{"formula": "monoclinic CdCo3O4", "sg": "No. 6", "xc": "DFT (PBEsol)", "remark": "not the ground state", "Co-site bond length averaged over the 4 nearest neighbours [angstrom]": 1.931}
{"formula": "monoclinic cobalt bromide", "sg": "No. 12", "xc": "rev-vdW-DF2", "Co-site bond length averaged over the 4 nearest neighbours [angstrom]": 2.544}